{"compound": "Ir1 Sb2", "space_group": "P21/c, no. 14", "system": "temperature: 600", "method": "HSE", "lattice thermal conductivity in its best direction at 600 K by the Boltzmann equation in HSE06 [W/(m K)]": 11.37, "mean lattice thermal conductivity with one isotope of each element at 600 K by the Boltzmann equation in HSE06 [W/(m K)]": 10.56, "share of the heat-carrying phonons' scattering that is by four-phonon collisions at 600 K by the Boltzmann equation in HSE06 [%]": 5.8, "free path beyond which half of the heat is carried at 600 K by the Boltzmann equation in HSE06 [nm]": 56.7, "lattice thermal conductivity along a at 600 K by the Boltzmann equation in HSE06 [W/(m K)]": 10.20, "lattice thermal conductivity along b at 600 K by the Boltzmann equation in HSE06 [W/(m K)]": 10.97}
{"compound": "Sr6CdHf(BO3)6", "space_group": "R-3", "method": "Boltzmann equation in r2SCAN", "share of the lattice thermal conductivity that is tunnelling between modes at 300 K by the Boltzmann equation in r2SCAN [%]": 27.02, "ratio of the best direction's lattice thermal conductivity to the worst's at 300 K by the Boltzmann equation in r2SCAN": 1.21, "lattice thermal conductivity in its worst direction at 300 K by the Boltzmann equation in r2SCAN [W/(m K)]": 1.48, "mean width of the phonons, as a share of their frequency, at 300 K by the Boltzmann equation in r2SCAN [%]": 3.70, "mean lattice thermal conductivity in r2SCAN at 300 K [W/(m K)]": 1.58}
{"compound": "(31-1)-oriented Ga7 Li2 surface", "space_group": "Cm, no. 8", "method": "r²SCAN", "remark": "may be polar", "surface energy [J/m2]": 0.85}
{"compound": "Br8 K2 Mn3", "space_group": "R-3m, no. 166", "method": "r2SCAN+U+rVV10, at 300 K with vibrations", "volume at 300 K with vibrations by r2SCAN+U [Å³ per atom]": 31.80}